At the PET-OMat-S (machine-learned potential) level, Sc2Co3PtAg2 (space group Fmmm) (remark: doubtful: the cell and its end members may not have kept one structure) shows an energy of mixing from ScPt2Ag and ScCo2Ag in the P4/mmm structure of 5.575 meV/atom.